Ge2WCrTe6 (space group R3), sheet, 1 monolayer by PBE+D3(BJ) (remark: doubtful) => density of states N(E) averaged over approximately EF ± 0.2 eV 0.758 states/eV per atom, spin polarisation near the Fermi level -9.82 %
Zn4SeS3 (space group P-43m) by PBE => highest Gamma-point phonon wavenumber of the calculated cell 294.8 cm^-1, formation energy referenced to the F-43m phases of ZnS and ZnSe 7.958 meV per atom
ordered In0.5Al0.5N (space group R3m), (11-20) slab, t_film = 9.9 Å by PBEsol => average distance from each atom to its closest neighbor 1.918 Å, z_max − z_min of the slab's atomic positions 8.705 Å, min. internuclear distance 1.809 Å
Ru2CoCu (space group Pmmm), (110) slab, t_film = 6.3 Å by PBEsol (remark: doubtful) => average distance from each atom to its closest neighbor 2.493 Å, z_max − z_min of the slab's atomic positions 4.364 Å, min. internuclear distance 2.429 Å